crystal	symmetry	system	theory	result	measured
antiperovskite PdCu3N	-	-	PBE	a 3.889 Å; ρ_calc 8.778 g cm⁻³; nearest-neighbor distance averaged over all atoms 2.106 Å; distance from nitrogen to the closest atom in its first coordination shell 1.945 Å; longest N–X distance (X = first-shell neighbor) 1.945 Å	-
NiFe5	Cmmm	[100] axis strained uniaxially by +0.5%	PBEsol	a 2.827 Å; length of lattice vector b 3.913 Å; lattice parameter c 11.76 Å; ρ_calc 8.626 g cm⁻³; nearest-neighbor distance averaged over all atoms 2.410 Å; distance from nickel to the closest atom in its first coordination shell 2.407 Å	-
InAu3O2	Pmma	+0.75% uniaxial strain along [001]	r2SCAN	a 7.599 Å; length of lattice vector b 6.112 Å; lattice parameter c 4.996 Å; ρ_calc 10.56 g cm⁻³; nearest-neighbor distance averaged over all atoms 2.095 Å; distance from indium to the closest atom in its first coordination shell 2.384 Å	-
CoNiF6	P42nm	-	PBE+U	a 4.649 Å; lattice parameter c 8.669 Å	-
ScGa2AlO6	R3	-0.75% biaxial strain in the (0001) plane	PBEsol	a 5.004 Å; lattice parameter c 13.49 Å; ρ_calc 5.234 g cm⁻³; nearest-neighbor distance averaged over all atoms 1.916 Å; distance from gallium to the closest atom in its first coordination shell 1.916 Å; longest Ga–X distance (X = first-shell neighbor) 2.086 Å	-
Ge	-	-	r2SCAN	a 5.675 Å; ρ_calc 5.279 g cm⁻³; nearest-neighbor distance averaged over all atoms 2.457 Å	a = 5.658 Å (diamond, table headed low temperature), density = 5.323 g/cm³ (cubic, 298 K)
NiAg9Al2	P-3m1	at 2.5 GPa	PBEsol	a 4.453 Å; lattice parameter c 10.87 Å; ρ_calc 9.634 g cm⁻³; nearest-neighbor distance averaged over all atoms 2.695 Å; avg. NN distance at the Ag site (8 neighbors) 2.724 Å	-
MnCu6O4	P42/nmc	-	PBE+U	a 7.243 Å; lattice parameter c 5.299 Å	-
AlBN2	Cm	-	rev-vdW-DF2	a 13.55 Å; length of lattice vector b 2.705 Å; lattice parameter c 7.884 Å; ρ_calc 2.693 g cm⁻³; nearest-neighbor distance averaged over all atoms 1.574 Å; ∠(a, c) of the conventional cell 122.6 °	-
NbAl2	P6422	at 4.5 GPa	PBE	a 4.954 Å; lattice parameter c 6.943 Å; ρ_calc 4.959 g cm⁻³; nearest-neighbor distance averaged over all atoms 2.708 Å; avg. NN distance at the Al site (10 neighbors) 2.807 Å	-
ordered BiTe0.5Se0.5	P3m1	biaxially strained by +2% in the (0001) plane	PBE+D3(BJ)	a 4.410 Å; lattice parameter c 22.64 Å; ρ_calc 8.159 g cm⁻³; nearest-neighbor distance averaged over all atoms 3.035 Å; distance from selenium to the closest atom in its first coordination shell 2.922 Å; longest Se–X distance (X = first-shell neighbor) 3.135 Å	-
TiVO4	P21/m	-1% uniaxial strain along [010]	PBEsol	a 5.787 Å; length of lattice vector b 3.633 Å; lattice parameter c 9.029 Å; ρ_calc 2.849 g cm⁻³; nearest-neighbor distance averaged over all atoms 1.784 Å; distance from oxygen to the closest atom in its first coordination shell 1.694 Å	-
Ga2CdO4	R3m	-	PBEsol	a 5.958 Å; lattice parameter c 16.30 Å; ρ_calc 6.279 g cm⁻³; nearest-neighbor distance averaged over all atoms 1.961 Å; distance from gallium to the closest atom in its first coordination shell 1.846 Å; longest Ga–X distance (X = first-shell neighbor) 2.059 Å	Ga2CdO4 (spinel, Fd-3m): density = 6.62 g/cm³ (X-ray density)
CuPb2Tl2O6	I4/mmm	-	PBE	a 3.831 Å; lattice parameter c 23.29 Å; ρ_calc 9.547 g cm⁻³; nearest-neighbor distance averaged over all atoms 2.117 Å	-
Sn5Si7	Cm	biaxially strained by +2% in the (001) plane	r2SCAN	a 18.60 Å; length of lattice vector b 4.241 Å; lattice parameter c 8.308 Å; ρ_calc 4.118 g cm⁻³; nearest-neighbor distance averaged over all atoms 2.502 Å; distance from silicon to the closest atom in its first coordination shell 2.381 Å	-
VTa3O10	Pm	at a pressure of 3 GPa	LDA	a 6.472 Å; length of lattice vector b 3.692 Å; lattice parameter c 7.508 Å; ρ_calc 7.104 g cm⁻³; nearest-neighbor distance averaged over all atoms 1.859 Å; distance from tantalum to the closest atom in its first coordination shell 1.845 Å	-